With ωB97X-D3(BJ), we obtain for gaseous TaH2F2⁻ (singlet, anion of: difluorodihydridotantalum) (remark: a ground state's spin is unsure) a Ta–H distance (center to ligand) of 1.818 Å, a Ta–F distance (center to ligand) of 1.917 Å, a ∠F–Ta–F of 167 °, a smallest F–Ta–H valence angle of 92 °, a largest angle subtended at Ta by F and H of 93 ° and a ∠H–Ta–H of 134 °.

With ωB97X-D3(BJ), we obtain for gaseous TaH2Cl2 (name: dichlorodihydridotantalum) a Ta–H distance (center to ligand) of 1.749 Å, a Ta–Cl distance (center to ligand) of 2.271 Å, a ∠Cl–Ta–Cl of 133 °, a chlorine–tantalum–hydrogen angle of 104 ° and a ∠H–Ta–H of 103 °.

Calculations on the gas-phase ligand exchange TaF5 + BH3 → TaHF4 + BH2F with ωB97X-D3(BJ) yield a newly formed Ta–H bond distance in product 1 of 1.75 Å, a MBO of the newly formed Ta–H bond in product 1 of 0.98, a Hirshfeld charge of Ta in the first product of 0.94 e, a d(B–F) of the new bond in the second product of 1.32 Å, a B-F Mayer BO (bond formed, product 2) of 1.21 and a Hirshfeld atomic charge of B in the second reaction product of 0.26 e.